Calculated properties

Compound, System, Functional, Remark, Result
atomic N adsorbed on ferromagnetic Ni(111), "adsorbate density 4.2 N nm⁻² (2/cell), lowest-energy position of the weakest-bound atom, remaining adsorbates on the surface", rev-vdW-DF2, -, "vibrational wavenumber of N in the frozen host (lowest of its three modes) 508 cm-1; N local vibrational mode (LVM) frequency, middle of three, host frozen 512 cm-1; highest of three vibrational eigenfrequencies with only the N atom free to move 569 cm-1"
the transition state for diffusion of N into the Co/Si-terminated CoSi(100) surface, "1.3 N atoms/nm², between its most stable site up to 2.15 Å deep and that 2.15 to 4.3 Å deep", rev-vdW-DF2, -, "N vibrational frequency (lower of two transverse modes, frozen lattice) 417 cm-1; upper transverse-mode frequency of nitrogen in the rigid-lattice approximation 836 cm-1"
saddle-point configuration for an inward N hop at the Mo(111) surface, "weakest-bound atom of a 9.7 atoms/nm² N adlayer (5 per supercell), between its preferred adsorption site and its preferred subsurface site in the top 2.15 Å, others still adsorbed", rev-vdW-DF2, "the layer reconstructs the surface, and other reconstructions may be lower; a whole plane shifted sideways, so it may depend on the slab's size; rough, as the saddle is mainly a motion of other atoms; the saddle leads to a state with another adatom moved", "N vibrational frequency (lower of two transverse modes, frozen lattice) 456 cm-1; upper transverse-mode frequency of nitrogen in the rigid-lattice approximation 585 cm-1"
one nitrogen atom introduced into the amorphous Ta50Si20N30 structure, "in one cell, at the highest saddle of the easiest endless path, with nearby atoms Si 1.70, Si 1.78, Ta 2.11, Ta 2.19 Å away", r2SCAN, "a learned potential made the glass; no mode is imaginary here, as the unstable one also moves the host", "vibrational frequency ν_min of N (lowest of 3 modes, fixed host) 190 cm-1; vibrational wavenumber of N in the frozen host (intermediate of three modes) 549 cm-1; vibration frequency of the stiffest of the three nitrogen modes in a static host 873 cm-1"
N(ads) on the Cu (100) facet, "adsorbate density 5.1 N nm⁻² (3/cell), lowest-energy position of the weakest-bound atom, remaining adsorbates on the surface", rev-vdW-DF2, "metastable, as a structure with two adatoms bonded lies lower", "vibrational wavenumber of N in the frozen host (lowest of its three modes) 212 cm-1; N local vibrational mode (LVM) frequency, middle of three, host frozen 514 cm-1; highest of three vibrational eigenfrequencies with only the N atom free to move 754 cm-1"
interstitial nitrogen just below the aluminum-terminated (100) surface of NiAl, "N areal density 1.5 nm⁻², energetically preferred site between 2.15 and 4.3 Å deep", rev-vdW-DF2, -, "vibrational wavenumber of N in the frozen host (lowest of its three modes) 420 cm-1; N local vibrational mode (LVM) frequency, middle of three, host frozen 447 cm-1; highest of three vibrational eigenfrequencies with only the N atom free to move 660 cm-1"
atomic N on the Al-terminated γ-TiAl(110) surface, "indices of the four-atom cell, 1.5 N atoms/nm², most stable site", rev-vdW-DF2, -, "vibrational wavenumber of N in the frozen host (lowest of its three modes) 444 cm-1; N local vibrational mode (LVM) frequency, middle of three, host frozen 468 cm-1; highest of three vibrational eigenfrequencies with only the N atom free to move 514 cm-1"